{"compound": "orthorhombic CClN", "space_group": "Pmmn", "system": "1.5 GPa", "method": "rVV10", "electron band mass [m0]": 0.81}
{"compound": "monoclinic Na2LaYSe4", "space_group": "P2/m", "method": "DFT-r2SCAN", "remark": "doubtful", "electron band mass [m0]": 0.55}
{"compound": "orthorhombic germanium selenide", "system": "uniaxially strained by +1.5% along [010]", "method": "r2SCAN+rVV10", "electron band mass [m0]": 0.25}
{"compound": "rhombohedral CdAlSbS", "space_group": "R3m", "method": "DFT-r2SCAN", "electron band mass [m0]": 0.16}
{"compound": "hexagonal PbTiTeO6", "space_group": "P-6c2", "method": "DFT-r2SCAN", "electron band mass [m0]": 0.76}
{"compound": "orthorhombic MgCd2SSe2", "space_group": "Cmc21", "method": "DFT-PBEsol", "electron band mass [m0]": 0.14}
{"compound": "monoclinic RbAsI4O12", "space_group": "C2", "method": "SOGGA", "remark": "doubtful", "electron band mass [m0]": 1.20}
{"compound": "tetragonal MgPbHg2Te4", "space_group": "I-42m", "method": "DFT-PBEsol", "remark": "doubtful: the gap is so narrow that the bands may be inverted", "electron band mass [m0]": 0.19}
{"compound": "monoclinic ordered NaLiMg0.5Zn0.5Te2", "space_group": "Cm", "system": "+3.6% [010] uniaxial strain, lateral dimensions fixed", "method": "DFT-PBEsol", "electron band mass [m0]": 0.15}
{"compound": "monoclinic C14H14Cl2N2O4Pt", "space_group": "C2/c", "system": "1.5 GPa", "method": "rVV10", "electron band mass [m0]": 3.31}
{"compound": "tetragonal Zn2HfSe4", "space_group": "I-42m", "method": "MS1", "electron band mass [m0]": 0.42}
{"compound": "rhombohedral Cd2InSbO6", "space_group": "R3", "method": "revTPSS", "electron band mass [m0]": 0.15}